DFT results

GFN1-xTB (tight binding) predicts that tungsten disulfide (WS₂) (space group P6₃/mmc) (+1.5% uniaxial strain parallel to [11̄00]) has a lowest optical phonon at the zone centre (negative if imaginary) of 22.43 cm⁻¹.